Calculated properties

We ran LAK on r²SCAN geometries on a Zn atom (neighbours O at 1.95, 1.99, 1.99 and 2.22 Å; nearest metal Ga at 3.03 Å; 2.03 Å from the defect) at an O vacancy (charge +1; the missing O was bonded to 1 In, 1 Ga and 2 Zn; nearest metals Ga at 1.9 Å, Zn at 2.0 Å, In at 2.5 Å, Zn at 2.6 Å and Zn at 3.3 Å) in glassy InGaZnO4 (remark: a learned potential made the glass; it may ionize in a larger cell; this form is never the stable one in HSE06) and found that its s contribution to the local spin moment in the PAW sphere is 0.014 electrons, its p component of the local spin magnetization in the PAW sphere is 0.015 electrons and its d contribution to the atomic spin moment inside the PAW sphere is 0.009 electrons.